DFT results

film of hexagonal ScTe(101̄1) on hexagonal WC(101̄0) by r2SCAN+rVV10 → work per unit area to separate the interface into two free surfaces 2.83 J/m², shortest interatomic distance across the interface 2.14 angstrom, Φ(film) − Φ(substrate) -1.83 eV
Ga₇Y₂ [P3̄m1] by DFT-r2SCAN → volume 18.9 Å^3/atom
Ni₄CaO₈ (011̄8) [R3̄m] by r2SCAN+U (remark: may be polar) → surface formation energy 0.94 J/m²
interface of GaAs₀.₅Sb₀.₅ with Al₀.₃₁₂₅Ga₀.₆₈₇₅As₀.₃₇₅Sb₀.₆₂₅ on a (001) InP substrate by HSE06 + spin-orbit coupling → conduction-band offset (second layer minus the first layer) 0.375 eV, valence-band offset (first layer minus the second layer) -0.00310 eV, computed band gap Eg of the first layer 0.741 eV, computed band gap Eg of the second layer 1.11 eV
monolayer MoTe₂ on a Mo(100) electrode by r2SCAN+rVV10 with HSE06 band edges (remark: the sheet didn't stay whole; this method failed a lab check: a barrier's change between two contacts, against spectra) → barrier height ΦBn 0.920 eV, barrier height ΦBp 0.456 eV
orthorhombic GeAsSe(001)/scheelite-type CaWO₄(001) heterostructure by r2SCAN+rVV10 with HSE06 band edges → valence-band offset (film minus the substrate) 2.22 eV, conduction-band offset (film minus the substrate) -1.08 eV
trigonal Nd₂O₂Se(011̄1)/orthorhombic Sb₂S₃(101) heterostructure by r2SCAN+rVV10 with HSE06 band edges (remark: 4f levels left out) → valence-band offset (film minus the substrate) -0.0552 eV, conduction-band offset (film minus the substrate) 1.14 eV
film of orthorhombic NaAlF₄(010) on orthorhombic CdP₂(100) by r2SCAN+rVV10 → work per unit area to separate the interface into two free surfaces 0.320 J/m², shortest interatomic distance across the interface 2.62 angstrom, interface dipole -0.643 eV